First-principles data

r2SCAN+SOC predicts that monoclinic Ag2MgF8 (space group P2_1/c, #14) has an E_g (r2SCAN+SOC) of 1.57 eV.
HSE06 hybrid DFT gives orthorhombic MnVO4 (space group Cmcm, #63) a calculated minimum direct band gap of 1.72 eV.
r2SCAN meta-GGA gives orthorhombic Zr2Ru5B4 (space group Pbam, #55) a calculated energy gap of 0.00 eV.
r2SCAN+rVV10 gives triclinic C12H14FeN4O6 (space group P-1, #2) a distance between the nearest oxygen and hydrogen atoms of 0.98 Å, a distance between the nearest carbon and hydrogen atoms of 1.08 Å, a distance between the nearest carbon and oxygen atoms of 1.24 Å, a distance between the nearest carbon and nitrogen atoms of 1.33 Å and a distance between the nearest iron and oxygen atoms of 2.07 Å.
r2SCAN meta-GGA predicts that rhombohedral CsTl2ScCl6 (space group R-3, #148) has a r²SCAN energy gap without spin-orbit interaction of 4.03 eV.
r2SCAN+rVV10 gives NbOF3 (space group Aem2) a mean Bader effective charge Q_B of Nb of 3.06 e, a mean Bader effective charge Q_B of O of -1.06 e and a mean Bader effective charge Q_B of F of -0.67 e.
r2SCAN meta-GGA gives Mg2PdZn (space group Cmcm) a bulk modulus B of 76 GPa.
r2SCAN meta-GGA gives Hf3NiCu2Zn3 (space group P-62m) an average Bader volume of Hf of 14.4 Å3, an average Bader volume of Ni of 15.1 Å3, an average Bader volume of Cu of 17.6 Å3 and an average Bader volume of Zn of 15.2 Å3.